Computed values

crystal & space group & method & calculated band gap E$_g$ [eV] \\
\hline
Hf1 O8 Sn3 & C2, monoclinic & HSE06 & 4.19 \\